Simulation summary

HSE gives Mg6Ga2O9 (P-31m) a calculated band gap of 5.69 eV.

r2SCAN+U gives Gd7Cu16ZnO32 (P1) a calculated band gap of 0.45 eV.

HSE predicts that Sr3(BO3)As (#194) has a calculated band gap of 2.78 eV.

r²SCAN gives Pb6Sc7Hf8N12 (#164) a calculated band gap of 0.00 eV.

HSE gives KLiGe4Si2P6 (#6) a calculated band gap of 2.03 eV.

r2SCANh predicts that Ba24ThZr2RuO32 (P4/mmm) has a calculated band gap of 2.35 eV.

r2SCAN+rVV10 gives Be3TeSe2 (#169) a calculated band gap of 3.15 eV.

HSE predicts that Cs2Cu2MgI3Br3 (#11) has a calculated band gap of 3.18 eV.

HSE gives Ba2(SO4)2·H2O (P3121) a calculated band gap of 7.31 eV.

r2SCAN+U predicts that NaAg3Ru2(SO4)6 (#2) has a calculated band gap of 1.04 eV.

r²SCAN gives Sr2Hf7C7O2 (#139) a calculated band gap of 0.00 eV.

an optimally tuned hybrid with spin-orbit coupling predicts that BiAlSe3 (Ama2) has a calculated band gap of 1.79 eV.

HSE predicts that Ho2Zn(SO4)2(TeO3)2 (P-1) (remark: 4f levels left out) has a calculated band gap of 5.86 eV.

HSE06 with spin-orbit coupling gives Ag2Ga2TeSe3 (#5) a calculated band gap of 1.26 eV.

GW (G₀W₀@HSE06) predicts that CuAlI4 (#82) (start: HSE06) has a calculated band gap of 4.47 eV.

HSE predicts that half-Heusler HfPtGe (#216) has a calculated band gap of 1.51 eV.

HSE predicts that Sr2Bi2O7 (#74) has a calculated band gap of 1.72 eV.

HSE gives Ti12GeW2O32 (#5) a calculated band gap of 3.87 eV.

HSE gives La3YO5Te (#156) a calculated band gap of 1.87 eV.

HSE predicts that BaHfSe2S (#62) has a calculated band gap of 1.43 eV.

HSE predicts that Sr3Se2Br2 (R-3m) has a calculated band gap of 3.83 eV.

r²SCAN gives Ra3SiO5 (#140) a calculated band gap of 3.85 eV.

r²SCAN predicts that LiSr3AlAs2Se2 (#10) has a calculated band gap of 1.29 eV.

HSE gives CuTcO4 (#12) a calculated band gap of 1.49 eV.